First-principles data

With a collision-limit estimate on ωB97M(2)//PBE0-D3(BJ), we obtain for the gas-phase reaction V(SiH3)Cl3 → VCl3 + SiH3 (remark: not checked against measurements) a log10 of the upper limit to the high-pressure-limit rate constant (s⁻¹) at 200 °C of 0.9, a log10 of the upper limit to the high-pressure-limit rate constant (s⁻¹) at 300 °C of 3.9 and a log10 of the upper limit to the high-pressure-limit rate constant (s⁻¹) at 400 °C of 6.0. With r2SCAN ΔSCF, we obtain for a pair made of a Hf dopant on a Ga site and a Ca dopant on a Ga site in β-Ga2O3 (C2/m) (charge 0, on the Ga site with 6 O at 1.94 to 2.07 Å, atom: O with 2 Ga at 1.86 to 2.02 Å, 1 Hf at 2.09 Å and 1 Ca at 2.35 Å, 2.1 Å from the defect) (remark: such values missed their lab check) an O 1s core-level shift relative to the same site in the perfect crystal of -0.07 eV, a ΔEB(O 1s) relative to the perfect-crystal O site average of 0.03 eV, an initial-state contribution to the O 1s core-level shift relative to the same site in the perfect crystal of -0.23 eV and a final-state relaxation contribution to the O 1s BE shift from the perfect-lattice value at the same site of 0.16 eV. Calculations on cubic CdSe (F-43m) (under (111)[11-2] shear, all other stress components relaxed) with RPBE yield a τ_true at shear strain γ = 21% of 1.60 GPa, a τ_true at shear strain γ = 24.5% of 1.75 GPa, a τ_true at shear strain γ = 28% of 1.89 GPa, a τ_true at shear strain γ = 31.5% of 2.01 GPa, a τ_true at shear strain γ = 35% of 2.13 GPa and a τ_true at shear strain γ = 38.5% of 2.25 GPa. With ωB97M-V/C-PCM//B3LYP-D4, we obtain for neutral Si–N hydrolysis of Si(OH)3-NHSiH3 (Si3N4 cluster model) in water (6 additional explicit water molecules, pure water, associative pathway, not the lowest one found) (remark: this method missed its lab check; ωB97M-V's Si-N barriers are far below those from measured etch rates) a maximum Gibbs energy rise from the reactants or any minimum to a later transition state at 25 °C of 78.3 kJ mol⁻¹.